formula; symmetry; functional; volume [Å³ per atom]
Sc2CF2; No. 164; optB88-vdW; 13